We ran r2SCAN on Y_Zr-Y_Zr in monoclinic ZrO2 (P2_1/c) (in the q = 0 charge state) (remark: such values missed their lab check) and found that its defect-induced change in the 1s binding energy of one oxygen atom 5.7 Å from the center of the defect (initial-state model, relative to the perfect crystal) is 0.21 eV.